DFT results

PET-OMat-S (machine-learned potential) gives Ni2TiSi3 (#139) a formation energy of -0.53 eV per atom. r2SCAN predicts that AlFe2ScO6 (#123) has a formation energy of -1.59 eV per atom. LDA predicts that Pt3MoSi5 (#156) (remark: doubtful: it includes the strain energy of another functional's geometry) has a formation energy of -0.35 eV per atom. rev-vdW-DF2 predicts that γ-SeO2 (Pmc21) (-3% biaxial strain in the (001) plane) has an energy relative to the unstrained cell of 7.181 meV/atom and a mean in-plane stress, positive in tension of -2.553 GPa. HSE06 gives NiTa7 (#229) (+2.25% biaxial strain in the (110) plane, other dimensions held) a density of states within about 0.2 eV of the Fermi level of 0.957 states/eV per atom, an energy relative to the unstrained cell of 22.04 meV/atom and a mean in-plane stress, positive in tension of 8.447 GPa. BEEF-vdW predicts that Pb3Se2Te (#10) has a calculated smallest direct gap of 0.334 eV. PET-OMat-S+D3(BJ) (machine-learned potential) predicts that GdAgOSe (P4/nmm) (+4.5% biaxial strain in the (001) plane) has an energy relative to the unstrained cell of 29.58 meV/atom and a mean in-plane stress, positive in tension of 5.267 GPa. HSE06 predicts that Zr3GeO8 (#121) (+1.2% shear strain between [001] and [110]) has a calculated band gap of 5.77 eV.